First-principles data

As2O2SeSr2Te2 (space group C2/m, No. 12); r2SCAN (remark: doubtful: the cell and its end members may not have kept one structure); formation energy referenced to the C2/m phases of Sr2As2O2Te3 and Sr2As2O2Se3: -6.454 meV per atom